Calculated properties

formula; space group; case; theory; result
GdVO3; P-1; -; r²SCAN+U; "Pugh's ratio B/G 2.75; longitudinal speed of sound 5.94 km/s; shear-wave speed cs 2.94 km/s; average speed of sound 3.30 km/s; T_Debye 423 K; minimum lattice thermal conductivity 1.2 W/(m K)"
CsPtNpO6; Imma; -; r2SCAN; "Js 0.004 T; spin polarisation P(EF) -7 %"
monoclinic V₄MnMgO₁₂; C2, monoclinic; -; r²SCAN+SOC; "MCA constant 0.039 MJ/m³; magnetocrystalline energy 0.060 meV per magnetic atom; μ₀H_a 0.41 T; magnetic hardness parameter κ 0.94; theoretical maximum energy product 11 kJ/m³; spin magnetisation 0.24 T"
orthorhombic AuAgBaS₂; Cmme, orthorhombic; -; r2SCAN; "C44 24.5 GPa; C55 28.3 GPa; C66 7.3 GPa"
monoclinic CrO₅P; Cc, monoclinic; -; HSE06; calculated smallest direct gap 3.48 eV
trigonal Ga₂Mn₂S₅; P3̄m1, trigonal; -; r²SCAN+rVV10; "principal component of the electric field gradient at the manganese site 0.195 ×10²¹ V/m²; asymmetry parameter η of the Mn EFG tensor 0.63; absolute value of eQV_zz/h at the manganese nucleus 1.56 MHz; highest Mn NQR frequency 0.438 MHz; principal component of the electric field gradient at the gallium site -6.35 ×10²¹ V/m²; asymmetry parameter η of the Ga EFG tensor 0.01"
triclinic Cu₅Bi₂B₄O₁₄; P1̄, triclinic; -; HSE06; "calculated smallest direct gap 3.69 eV; calculated Eg (with SOC) 3.58 eV"
tetragonal ZnPb₂Si₂O₇; P4̄2₁m, tetragonal; -; HSE06; "calculated smallest direct gap 4.17 eV; calculated Eg (with SOC) 3.93 eV; calculated direct gap Eg,dir with spin-orbit coupling included 3.93 eV"
CsDyMnCl6; P312; -; r²SCAN+U+rVV10; magnetic moment at the manganese sites with 4f moments omitted 4.51 μ_B
trigonal WV₂Se₂S₄; P3m1, trigonal; -; HSE06; calculated Eg 0.00 eV
monoclinic Cu₄Pd₇Cr; C2/m, monoclinic; -; r2SCAN; Fermi-level density of states 0.57 per eV per atom
trigonal YTlGeBr₆; P312, trigonal; -; r²SCAN+rVV10; "energy above the ground-state hull 29 meV per atom; energy of cohesion 3.52 eV atom⁻¹; volumetric mass density 4.50 g/cm^3; formation energy E_f calculated with spin–orbit coupling (SOC) -1.314 eV atom⁻¹"
tetragonal In₂BeSe₄; I4̄, tetragonal; -; r²SCAN+rVV10 shifted to the HSE06 gap; "index of refraction at 589 nm for light polarized perpendicular to the c-axis 2.93; refractive index at 589 nm for light polarized along c 2.78"
RhAuSn4; P4/mmm; -; r2SCAN; "average Bader volume of Rh 21.3 Å^3; average Bader volume of Au 25.1 Å^3; average Bader volume of Sn 23.0 Å^3"
Y12Co5In; Immm; -; r2SCAN; "average Bader volume of Y 20.6 Å^3; average Bader volume of Co 28.3 Å^3; average Bader volume of In 46.7 Å^3"
monoclinic Mg₅SrBr₁₂; C2/m, monoclinic; -; r²SCAN+rVV10; "average Bader volume of Sr 18.4 Å^3; average Bader volume of Mg 6.0 Å^3; average Bader volume of Br 38.0 Å^3"
rhombohedral SnBi₂SrO₆; R3, rhombohedral; 119Sn Mössbauer parameters; r2SCAN; "δIS (Sn, rel. to CaSnO₃ or SnO₂) 0.26 mm/s; QS(Sn) -0.26 mm/s; principal component of the electric field gradient at the tin site 3.18 ×10²¹ V/m²; asymmetry parameter η of the Sn EFG tensor 0.00"
orthorhombic ordered Mg₀.₅Zn₀.₅S; Pna2₁, orthorhombic; -; r2SCAN; "electron effective mass along [001] 0.24 m_e; electron effective mass along the b axis 0.26 m_e; electron effective mass me* along the a direction 0.27 m_e"
tetragonal CuAgBa₂Se₂F₂; P4̄m2, tetragonal; -; r2SCAN; "avg. Bader charge (Ag) 0.20 e; avg. Bader charge (Ba) 1.58 e; avg. Bader charge (Cu) 0.36 e; avg. Bader charge (Se) -1.01 e; avg. Bader charge (F) -0.86 e"
rhombohedral Np₃PaNa₄N₈; R3̄m, rhombohedral; -; r2SCAN; "magnitude of the Np spin magnetic moment with spin-orbit coupling 1.82 μ_B; magnitude of the N spin magnetic moment with spin-orbit coupling 0.12 μ_B; total spin mag. moment incl. SO coupling 5.61 μB per formula unit"
monoclinic C₆H₁₄Cl₂MnN₂O₄; P2₁, monoclinic; -; r²SCAN+rVV10; E_form -0.63 eV atom⁻¹
trigonal SnFe₂Ba₃O₉; P3̄m1, trigonal; -; r²SCAN+U; "normalized volume derivative of the magnetic moment, (V/M)(dM/dV) 0.50; bulk modulus (K) 144 GPa"
NiZrF6; R-3; -; r²SCAN+U; "energy above the ground-state hull 19 meV per atom; volumetric mass density 3.81 g/cm^3"
tetragonal WPr₂C₂; P4₂/mnm, tetragonal; -; r2SCAN; "real part of the dielectric function at 633 nm 2.3; ε2 at 633 nm 16"